Computed values

We ran r2SCAN+U on pyrochlore calcium pyroantimonate and found that its modulus of elasticity in shear is 105 GPa and its elastic modulus is 259 GPa.
When tetragonal CdBeSiS4 (space group I-4) is calculated with r2SCAN+rVV10, the modulus of elasticity in shear is 29 GPa and the elastic modulus is 75 GPa.